Computed values

| compound | case | functional | remark | result |
|---|---|---|---|---|
| (101) surface of α-cristobalite SiO2 with 4.9 Q³ silanols per nm² | reaction O-AlBr2* + H2O → O-AlBr(OH)* + HBr (co-reactant's ligand exchange; following O-H* + AlBr3 → O-AlBr2* + HBr; the grafted Al is bonded to one O and one OH of the surface), 1.63 nm² cell | r2SCAN+rVV10 | includes a rearrangement of the surface | zero-point correction to the adsorption energy before reaction 0.11 eV |
| silicon (100) surface in the 2×1 reconstruction with one hydrogen atom at each end of every dimer | etch step (*Si)2(*SiH)Si(OH) + H2O2(g) → (*Si)(*SiH)Si(OH)2 + *Si(OH) (H2O2 breaking the Si-Si back bond), 1.18 nm² cell | r2SCAN+rVV10 | - | zero-point correction to the adsorption energy before reaction 0.08 eV; zero-point correction to the reaction energy (from the separated reactants to the product) 0.07 eV |
| bare m-ZrO2(001) | etch step *ZrCl3 + *O + HCl(g) → *ZrCl3-Cl + *O-H (HCl splitting its H-Cl bond; once the site has reacted with 3 HCl), 1.07 nm² cell | r2SCAN+rVV10 | the surface is metastable, as it has a lower form | zero-point correction to the adsorption energy before reaction 0.05 eV |
| GaF3(01-12) at its fivefold site | ligand transfer F* + HI → I* + HF, which hands I to a top Ga atom (originally bonded to 5 F), 2.01 nm² cell | r2SCAN+rVV10 | - | zero-point correction to the adsorption energy before reaction 0.05 eV |
| hydroxylated m-HfO2(-111), OH_t = 2.3 nm⁻² and OH_br = 2.3 nm⁻² (t = terminal, br = bridging) | reaction O-H* + SiMe3(NHSiMe3) → O-SiMe3* + SiMe3(NH2) (first ligand exchange), 1.31 nm² cell | r2SCAN+rVV10 | a more strongly bound state lies off this path | zero-point correction to the adsorption energy before reaction 0.03 eV |
| Ge(111) with one H bonded to every outermost Ge atom | etch step (*Ge)GeI3 + I(g) → *Ge• + GeI4(g) (I• breaking the last Ge-Ge back bond), 1.25 nm² cell | r2SCAN+rVV10 | without the halogen atom's spin-orbit coupling | zero-point correction to the adsorption energy before reaction 0.01 eV |